Computed values

Zn₃S₂Se (space group Cm, no. 8), Cm order
functional: PET-OMAD-S (machine-learned potential)
relative energy vs. Imm2 ordering: 2.310 meV atom⁻¹

Hf₂ZrCN₂ (space group C2/m, no. 12), Immm order
functional: PET-OMat-S (machine-learned potential)
relative energy vs. Imm2 ordering: 1.446 meV atom⁻¹

Pb₂ZrSnO₆ (space group Amm2, no. 38)
functional: r2SCAN
relative energy vs. Imm2 ordering: 16.03 meV atom⁻¹

Cu₃BrI₂ (space group Cm, no. 8), Cm order
functional: HSEsol
remark: doubtful: it includes the strain energy of another functional's geometry
relative energy vs. Imm2 ordering: 2.795 meV atom⁻¹

Al₂GaP₃ (space group Cc, no. 9)
functional: revPBE
remark: doubtful: it includes the strain energy of another functional's geometry
relative energy vs. Imm2 ordering: -0.011 meV atom⁻¹

Ga₃AsSb₂ (space group Cc, no. 9), P1 order
functional: PBEsol
relative energy vs. Imm2 ordering: -2.058 meV atom⁻¹

Sn₃SSeTe (space group C2, no. 5), C2 order with 57% unlike pairs
functional: B3LYP
remark: doubtful: it includes the strain energy of another functional's geometry
relative energy vs. Imm2 ordering: -0.047 meV atom⁻¹

Hg₃S₂Se (space group Cc, no. 9)
functional: r2SCAN
remark: doubtful: it includes the strain energy of another functional's geometry
relative energy vs. Imm2 ordering: -0.260 meV atom⁻¹

MgZnHgTe₃ (space group C222, no. 21)
functional: PBE
remark: doubtful: it includes the strain energy of another functional's geometry
relative energy vs. Imm2 ordering: 0.562 meV atom⁻¹

NaLaZr2O6 (space group Pmma), Pmma order with 33% unlike pairs
functional: PBE
relative energy vs. Imm2 ordering: -24.27 meV atom⁻¹

GaScAl2O6 (space group Pmma), Pmma order with 33% unlike pairs
functional: AM05
remark: doubtful: it includes the strain energy of another functional's geometry
relative energy vs. Imm2 ordering: -3.683 meV atom⁻¹

BaSrRu₂O₆ (space group Pmma, no. 51), Pmma order with 33% unlike pairs
functional: PBE
remark: doubtful: it includes the strain energy of another functional's geometry
relative energy vs. Imm2 ordering: -3.513 meV atom⁻¹

Ta3NbN4 (space group Pmm2)
functional: PBE
remark: doubtful: it includes the strain energy of another functional's geometry
relative energy vs. Imm2 ordering: 0.513 meV atom⁻¹

TiWAl₂Co₂ (space group Pm, no. 6)
functional: r²SCAN+rVV10
remark: doubtful: it includes the strain energy of another functional's geometry
relative energy vs. Imm2 ordering: 23.52 meV atom⁻¹

MgZn₂O₃ (space group Cm, no. 8)
functional: SevenNet-l3i5 (machine-learned potential)
relative energy vs. Imm2 ordering: -0.227 meV atom⁻¹

HfNb₃N₄ (space group C2/m, no. 12)
functional: r²SCAN+rVV10
remark: doubtful: it includes the strain energy of another functional's geometry
relative energy vs. Imm2 ordering: -6.078 meV atom⁻¹